We ran DFT-LDA on rock-salt MgO with 2 Be for Mg in 16 formula units (one quasi-random cell, (111) film clamped to the lattice of TiN, space group P1) (remark: not checked against measurements) and found that its ΔE_strain relative to the unstrained structure is 2.9 meV per formula unit, its mean in-plane stress (positive for tension) is 3.0 GPa and its biaxial strain ε (ε > 0 for tension) is 0.86 %.

We ran transition-state theory on r²SCAN+rVV10 on the reaction Si2H6(g) → SiH3* + SiH3* (dissociative adsorption) at the two atoms of one dimer (bare As and bare As) on GaAs (001) (clean, c(4x4) beta reconstruction) (dimer in the middle position of its block, in-plane cell area 1.28 nm²) (remark: this method missed its lab check on barriers) and found that its base-10 logarithm of the per-site rate (s⁻¹, per free site) of barrier crossing from the gas at 1 Torr and 400 °C is -9.3, its base-10 logarithm of the per-site rate (s⁻¹, per free site) of barrier crossing from the gas at 1 Torr and 550 °C is -7.1, its base-10 logarithm of the per-site rate (s⁻¹, per free site) of barrier crossing from the gas at 1 Torr and 700 °C is -5.6, its base-10 logarithm of the rate constant (s⁻¹) at 400 °C, with the adsorbed state as the initial state is -1.3, its base-10 logarithm of the rate constant (s⁻¹) at 550 °C, with the adsorbed state as the initial state is 1.1 and its base-10 logarithm of the rate constant (s⁻¹) at 700 °C, with the adsorbed state as the initial state is 2.8.

When the gas-phase electron-impact dissociative ionization SiF₂(OH)₂ + e⁻ → OH⁺ + SiF₂(OH) + 2e⁻ is calculated with r²SCAN-D4//ωB97X-D3(BJ) (remark: not checked against measurements), the thermochemical reaction threshold ΔE(0 K) is 18.66 eV.

When O₂(ads) on CH₂CHCH₂-precovered Rh(111) with a CH₂CHCH₂ areal density of 3.0 × 10^14 cm⁻² (1.01 nm² surface supercell) is calculated with RPBE//rev-vdW-DF2 (remark: the same calculation in rev-vdW-DF2 missed its lab check on clean surfaces), the binding energy to the surface (negative if bound) is -0.83 eV.

We ran HSE06 on r²SCAN geometries on an O atom (neighbours Zn at 2.01 Å (which has 4 O), Zn at 2.01 Å (4 O), In at 2.15 Å (6 O), In at 2.24 Å (6 O); 2.38 Å from the defect) at an O vacancy (charge +2; the missing O was bonded to 2 In and 1 Zn; nearest metals In at 2.0 Å, In at 2.1 Å, Zn at 2.3 Å, Ga at 3.1 Å and Zn at 3.2 Å) in low-density a-InGaZnO₄ model with ρ = 5.24 g·cm⁻³ (remark: such values missed their lab check; a learned potential made the glass; includes a lasting rearrangement of the glass) and found that its ¹⁷O NMR quadrupolar coupling parameter C_Q is -2.30 MHz and its EFG tensor asymmetry is 0.68.

When the oxidation of the Ge–Si bond in GeH₂(SiH₃)-SiH₃ (a cluster model of SiGe) by aqueous H₂O₂ in the presence of F⁻ (3 additional explicit water molecules, 1 M preassociated etchant, stepwise oxidation) is calculated with r²SCAN-D4/SMD//B3LYP-D4 (remark: this method missed its lab check), the Gibbs energy of the fourth transition state relative to the separated reactants (Ge-O forms, O-O breaks and H transfer, 25 °C) is 70.3 kJ/mol and the product-complex free energy at 25 °C, referenced to the free reactants is -379.6 kJ/mol.

We ran PBE0-D3(BJ)/SMD//B3LYP-D4 on the oxidation of the Si–Si bond in the silicon cluster model Si(OH)₃-SiH₃ by HO₂⁻ in aqueous solution (with 3 extra water molecules treated explicitly, 1 mol L⁻¹ etchant, oxidation via a multistep mechanism) (remark: this method missed its lab check; the change with temperature is unreliable) and found that its log10 of the reaction rate per bond in 1/s from the Eyring equation at 80 °C with 1 M etchant is 7.8.

We ran r²SCAN+rVV10//rev-vdW-DF2 on the elementary step CH₃C* → CH₃* + C* on RhAl(110) with mixed Al/Rh termination (remark: the same calculation in rev-vdW-DF2 missed its lab check) and found that its reaction barrier measured from the adsorbed reactant is 2.00 eV.

We ran PBEsol ΔSCF on r²SCAN+rVV10 geometries on a Cl atom (in Cl2Si; bonded to Si) of reacted SiHCl3 (split into Cl2Si (on Ru), H (on Ru) and Cl (on Ru)) on pristine ruthenium (0001) substrate (areal coverage of 0.99 per square nanometer) (remark: not checked against measurements; other products may be lower) and found that its Cl 2p3/2 binding energy plus the adsorbate-free surface's work function minus the 2p3/2 binding energy of Cl bonded to Si in gaseous SiHCl₃ is -2.57 eV.

We ran DFT (r2SCAN) on an O atom (bonded to 2 Ga and 2 Zn; 3.14 Å from the defect) at an O vacancy holding two H (charge +2; as one H on metal and a hydroxyl; the missing O was bonded to 2 In and 1 Ga; nearest metals In at 2.1 Å, In at 2.4 Å, Ga at 2.4 Å, Ga at 3.2 Å and Zn at 3.5 Å) in amorphous InGaZnO_x (In/Ga/Zn molar ratio 3/1/2) (remark: not checked against measurements; a learned potential made the glass; without the cell's charged background, about 0.2 eV higher per unit of positive charge; with the core hole its sign may differ) and found that its initial-state chemical shift of the O 1s binding energy from its mean in the defect-free film is 0.35 eV and its initial-state O 1s core-level binding energy shift relative to the same atom in the defect-free structure is -0.06 eV.

When the gas-phase ion-pair dissociation e⁻ + MoO₂(NH₂) → MoO(NH₂)⁺ + O⁻ + e⁻ is calculated with ωB97M-V//ωB97X-D3(BJ) (remark: not checked against measurements; unsure, as CCSD(T) disagrees), the thermochemical reaction threshold ΔE(0 K) is 12.50 eV.

We ran HSE06 on r²SCAN geometries on an O atom (neighbours Zn at 1.97 Å (which has 3 O), Zn at 1.99 Å (4 O), In at 2.12 Å (6 O), Zn at 2.15 Å (4 O); H at 2.24 Å; 2.04 Å from the defect) at an O vacancy holding one H (charge -1; as H on metal; the missing O was bonded to 4 Zn; nearest metals Zn at 1.5 Å, Zn at 1.7 Å, In at 2.1 Å, Zn at 2.7 Å and Zn at 3.3 Å) in amorphous InGaZnO_x (In/Ga/Zn molar ratio 1/1/4) (remark: such values missed their lab check; a learned potential made the glass; it may ionize in a larger cell; metals trap two of the electrons, and in HSE06 such forms are almost never as stable as charge +1) and found that its ¹⁷O NMR quadrupolar coupling parameter C_Q is 2.04 MHz and its EFG tensor asymmetry is 0.71.

When O interstitial migration in β-Si₃N₄ (path: the lowest for long-range travel along one line, charge -2) is calculated with DFT (r2SCAN) (remark: a rival form or path lies close; not checked against measurements), the activation energy for migration under hydrostatic strain, volume change -1.5% is 0.506 eV, the activation energy for migration under hydrostatic strain, volume change +1.5% is 0.610 eV, the migration energy at -2% biaxial strain in the (001) plane is 0.323 eV, the diffusion barrier for the most favourable orientation under uniaxial [100] loading, strain -1% is 0.604 eV and the diffusion barrier for the most favourable orientation under uniaxial [100] loading, strain +1% is 0.644 eV.

When amorphous In_3Ga_2Zn_1O_x is calculated with DFT (r2SCAN) (remark: a learned potential made the glass), the share of linked metal-oxygen polyhedra that share a corner is 77 %, the share of linked metal-oxygen polyhedra that share an edge is 22 % and the share of linked metal-oxygen polyhedra that share a face is 1 %.

When tetragonal Hf₀.₅Zr₀.₅O₂ in P42/nmc with P at 12.5% of the cation sites and cation vacancies at 3.12% of the cation sites for charge neutrality (zero stress, one Zr₁₄Hf₁₃P₄O₆₄ special quasirandom structure (SQS)) is calculated with r²SCAN+rVV10 (remark: the tetragonal cell is distorted, and is tetragonal only on average), the crystal volume per cation-sublattice site is 33.36 Å3.

When the reaction Si-C + NH3 → Si-NH2 + H-C of one molecule with one Si-C bond in a-SiCN:H with 21 at.% H (modeled as Si₄₆N₃₂C₂₆H₂₈) (3-bond average, typical sites) is calculated with PBE0-D3(BJ) on r²SCAN+rVV10 geometries (remark: the same calculation in r2SCAN+rVV10 missed its lab check on reaction energies; the glass is a bond-switching model; this glass's gap and easiest reactions may be those of defects; many such bonds gave no path), the reaction energy ΔE referenced to the isolated molecule and the bare glass, negative if favorable is 0.26 eV.